{"formula": "Si(100)-(2×1), with one NH2 and one H on each dimer, and every NH2 on the same side of the row", "case": "band of the bend of SiH bonded to three Si (4 modes per cell) at the reacting site after the step N-H* + MoO2Cl2 → N-MoO2Cl* + HCl, 1.2 nm² cell", "xc": "DFT (PBEsol)", "remark": "the product may have lower forms", "harmonic wavenumber (intensity-weighted mean) [cm-1]": 579}
{"formula": "amorphous SiO2 with 4.1 OH per nm²", "case": "band of the bend of OH bonded to Si (the highest in wavenumber of 3 such; one mode per cell) at the reacting site before the step O-H* + Si(nPr)(OMe)3 → O-Si(nPr)(OMe)2* + MeOH, 1.5 nm² cell", "xc": "DFT (PBEsol)", "remark": "such values missed their lab check in r2SCAN+rVV10; one small patch, and a learned potential made the glass", "harmonic wavenumber [cm-1]": 1151}
{"formula": "pristine m-HfO2(-111) surface", "case": "band of the Mo-O stretch of O bonded to Hf and Mo (the lower in wavenumber of 2 such; one mode per cell) at the reacting site after the step MoO2Cl2 → MoO2Cl* + Cl*, cell area 1.3 nm²", "xc": "DFT (PBEsol)", "remark": "such values missed their lab check in r2SCAN+rVV10; the product may have lower forms", "harmonic wavenumber [cm-1]": 828}
{"formula": "Ge(100)-(2×1), with one OH and one H on each dimer, and every OH on the same side of the row", "case": "band of the rock of CH3 bonded to N (the higher in wavenumber of 2 such; 3 modes per cell) at the reacting site after the step O-H* + Hf(NEtMe)4 → O-Hf(NEtMe)3* + HNEtMe, 1.3 nm² cell", "xc": "rev-vdW-DF2", "remark": "the product may have lower forms", "harmonic wavenumber (intensity-weighted mean) [cm-1]": 1209}
{"formula": "NH2/NH3-terminated AlN(0001) (3:1 ratio, all surface Al atoms capped)", "case": "band of the rock of NH2 bonded to Al (mixed with the wag of NH2 bonded to Al; rock of NH3 bonded to Al; the highest in wavenumber of 3 such; 5 modes per cell), cell area 1.0 nm²", "xc": "r2SCAN+rVV10", "remark": "the slab has an unscreened polarization field", "harmonic wavenumber (intensity-weighted mean) [cm-1]": 814, "harmonic wavenumber with D in place of H [cm-1]": 615}
{"formula": "(0001) face of beta-Si3N4 carrying 6.0 NH2 sites and 6.0 NH sites per nm²", "case": "band of the antisymmetric Si-N stretch of NH bonded to two Si (one mode per cell) at the reacting site before the step N-H* + Hf(NEtMe)4 → N-Hf(NEtMe)3* + HNEtMe, cell area 1.5 nm²", "xc": "DFT (PBEsol)", "remark": "such values missed their lab check in r2SCAN+rVV10; less sure, as it couples to atoms that were held", "harmonic wavenumber [cm-1]": 929}
{"formula": "HfZrO4", "sg": "Pc", "case": "Sc on Hf's site next to interstitial H, polar orthorhombic phase, Hf and Zr in alternate (001) planes, charge +1, C1 symmetry, local vibrational mode: the 3rd highest of 3, a bend or wag of H across its bond to O", "xc": "PBEsol at r2SCAN's lattice", "remark": "may lie within the host's longitudinal optical band", "harmonic wavenumber [cm-1]": 834}
{"formula": "hydroxylated α-Al2O3(0001), with 15.3 bridging OH per nm²", "case": "band of the antisymmetric deformation of CH3 bonded to C (mixed with the antisymmetric deformation of CH3 bonded to O; 4 modes per cell) at the reacting site after the step O-H* + Hf(MeCp)2Me(OMe) → O-Hf(MeCp)2(OMe)* + CH4, 1.4 nm² cell", "xc": "DFT (PBEsol)", "remark": "such values missed their lab check in r2SCAN+rVV10; the product may have lower forms", "harmonic wavenumber (intensity-weighted mean) [cm-1]": 1415}
{"formula": "4H-SiC", "sg": "P63mc", "case": "vacancy of Si next to interstitial H, 4H polytype, charge -3, Cs symmetry, local vibrational mode: the highest of 3 found about its light atoms, mainly a stretch of C-H", "xc": "r2SCAN meta-GGA", "remark": "further local modes may be missing", "harmonic wavenumber [cm-1]": 2933, "harmonic wavenumber (D in place of the defect's H) [cm-1]": 2151, "harmonic wavenumber (¹³C in place of ¹²C at a C 1.10 Å from the defect's H) [cm-1]": 2925}
{"formula": "α-GaN", "case": "Ga-site Si, charge +1, C3v symmetry, local vibrational mode: the 2nd highest of 5, mostly of atoms other than the defect's Si", "xc": "PBEsol at r2SCAN's lattice", "remark": "may lie within the host's longitudinal optical band", "harmonic wavenumber [cm-1]": 749}